Computed values

crystal	symmetry	functional	volume [Å³/atom]
InO3Sc	R3c, No. 161	MACE-MPA-0+D3(BJ) (machine-learned potential)	12.4